Computed values

| formula | symmetry | method | result | lab value |
|---|---|---|---|---|
| Gd2WO6 | P212121, orthorhombic | DFT (r2SCAN) | hole mass along the a-axis 10 mₑ; hole effective mass along [001] 19 mₑ; b-axis hole mass m_h,b 24 mₑ | - |
| Y2NiRh4P3 | P-4m2, tetragonal | DFT (r2SCAN) | resistivity–mean free path product along the worst axis 31.4 ×10⁻¹⁶ Ω m²; current spin polarisation P 27 % | - |
| C15 LaRu2 | Fd-3m, cubic | DFT (r2SCAN) | calculated band gap E_g 0.00 eV | band gap 0 eV (Laves, a metal, no gap) |
| Eu2H2BrCl | P4mm, tetragonal | DFT (r2SCAN) | average volume per atom 19.8 Å³ per atom | - |
| ScWN3 | P21/m, monoclinic | DFT (r2SCAN) | elastic stiffness C44 101 GPa; elastic stiffness C55 46.6 GPa; elastic stiffness C66 55.4 GPa; elastic stiffness C15 -15.2 GPa; elastic stiffness C25 19.4 GPa; elastic stiffness C35 3.4 GPa | - |
| Ba2Zn4Sn3Ge | P-4m2, tetragonal | DFT (r2SCAN) | shortest Zn–Sn bond length 2.70 angstrom; shortest Zn–Ge bond length 2.74 angstrom; shortest Ba–Sn bond length 3.57 angstrom | - |
| Sr2SnSe3F2 | Pnma | DFT (r2SCAN) | mean atoms-in-molecules (AIM) charge on Sr 1.65 e; mean atoms-in-molecules (AIM) charge on Sn 1.30 e; mean atoms-in-molecules (AIM) charge on Se -0.95 e; mean atoms-in-molecules (AIM) charge on F -0.87 e | - |
| Ag9Zn2Ga | P4/mmm, tetragonal | DFT (r2SCAN) | optical dielectric constant (real part, 633 nm) -20; imaginary dielectric function ε_2(633 nm) 7.3 | - |
| C18H12N2NiO4 | C2/m, monoclinic | r2SCAN+rVV10 | ⟨V_Bader⟩(N) 12.7 Å^3; ⟨V_Bader⟩(H) 6.7 Å^3; ⟨V_Bader⟩(Ni) 9.0 Å^3; ⟨V_Bader⟩(C) 10.7 Å^3; ⟨V_Bader⟩(O) 15.7 Å^3 | - |
| La3Pd8Ag | R3m, rhombohedral | DFT (r2SCAN) | resistivity–mean free path product along the worst axis 49.4 ×10⁻¹⁶ Ω m² | - |
| La3Al2 | Immm, orthorhombic | DFT (r2SCAN) | elastic stiffness C44 19.2 GPa; elastic stiffness C55 33.6 GPa; elastic stiffness C66 32.7 GPa | - |
| Bi2Sn3S8 | C2/m, monoclinic | hybrid DFT (HSE06) | calculated minimum direct band gap 1.00 eV; calculated E_g (with SOC) 0.48 eV; calculated minimum direct band gap with spin-orbit coupling 0.87 eV | - |